{"compound": "wurtzite ZnO", "space_group": "P63mc", "system": "Li on Zn's site next to a vacancy of Zn, charge -2, spin 1/2, about C1 symmetry, nucleus: Zn with 4 O at 1.93 to 1.99 Å, 3.48 Å from the atom with the most spin", "method": "HSE", "zinc-67 nuclear quadrupole coupling constant (NQCC) [MHz]": -9.46, "quadrupolar asymmetry parameter η_Q": 0.13, "N↑ − N↓ in the atom's Voronoi cell [electrons]": -0.001}
{"compound": "InGaZnO4 (IGZO)", "space_group": "P2/m, monoclinic", "system": "O_i defect, Ga and Zn ordered in rows, charge -1, spin 1/2, about Cs symmetry, nucleus: Zn with 5 O at 1.96 to 2.15 Å, 1.96 Å from the atom with the most spin, mean of 2 alike", "method": "HSE", "remark": "this charge is never the stable one; the state is in doubt", "zinc-67 nuclear quadrupole coupling constant (NQCC) [MHz]": -17.4, "quadrupolar asymmetry parameter η_Q": 0.63, "N↑ − N↓ in the atom's Voronoi cell [electrons]": -0.007, "PAW-sphere s spin population of the atom [electrons]": -0.005, "integrated p spin density inside the atomic PAW sphere [electrons]": -0.006, "integrated d spin density inside the atomic PAW sphere [electrons]": 0.004}